Simulation summary

* ordered InAs0.4Sb0.6 [Imm2, No. 44]: DFT-PBEsol E_form -0.12 eV atom⁻¹
* AgSnSr2 [P21/m, No. 11]: DFT-r2SCAN E_form -0.54 eV atom⁻¹
* Ag3C6CdKN6 [P312, No. 149]: DFT-r2SCAN (remark: doubtful: it relaxed to a cell whose proportions differ from the given one's by over 8%) E_form 0.15 eV atom⁻¹
* C4H6 [C2/m, No. 12]: rVV10 E_form -0.02 eV atom⁻¹
* PdAuCu3 [C2/c]: r²SCAN+rVV10 E_form -0.10 eV atom⁻¹
* HfPtS2Se2 [Cm, No. 8]: SCAN+rVV10 (remark: doubtful: it includes the strain energy of another functional's geometry) E_form -0.99 eV atom⁻¹
* Ag2HfO4Rb2 [C222, No. 21]: revTPSS (remark: doubtful: it includes the strain energy of another functional's geometry) E_form -1.40 eV atom⁻¹
* CoSbTi2 [P21/m, No. 11]: DFT (LDA) (remark: doubtful: it includes the strain energy of another functional's geometry) E_form -0.44 eV atom⁻¹
* NiPd5 [C2/m, No. 12]: DFT-HSE06 (remark: doubtful: the cell isn't fully relaxed) E_form -0.18 eV atom⁻¹
* Hg2MgSe6Zn3 [Pmm2, No. 25]: WC (remark: doubtful: it includes the strain energy of another functional's geometry) E_form -0.57 eV atom⁻¹
* Zr4Se5S3 [Pm]: r²SCAN+D3(BJ) E_form -1.69 eV atom⁻¹
* PtIn7 [Fm-3m]: DFT-r2SCAN E_form 0.02 eV atom⁻¹
* AuCoGeMn [F-43m, No. 216]: DFT (LDA) E_form 0.25 eV atom⁻¹
* As2CaCu6 [P4/mmm, No. 123]: SevenNet-0 (machine-learned potential) E_form -0.21 eV atom⁻¹
* BaFGeKO3 [P-6m2, No. 187]: DFT (LDA) (remark: doubtful: it includes the strain energy of another functional's geometry) E_form -2.32 eV atom⁻¹
* AgCu7 [Fm-3m, No. 225]: OFR2 E_form 0.06 eV atom⁻¹